Simulation summary

Compound, System, Method, Remark, Impurity segregation energy with respect to the substitutional position in bulk Cu (negative = attractive) [eV]
Ta at the fcc Cu Σ7 (321)[-111] symmetric tilt GB, "solute swapped for a Cu atom 0.5 Å from the plane of the boundary, one per 0.96 nm² of boundary area", r2SCAN, this method missed its lab check, -0.49